First-principles data

[r2SCAN] AgBaO₃ (silver barium oxide) in No. 221: average volume per atom = 14 Å³ per atom